{"formula": "TeSeO6", "sg": "C2", "xc": "PBE+D3(BJ)", "static εr": 8.4}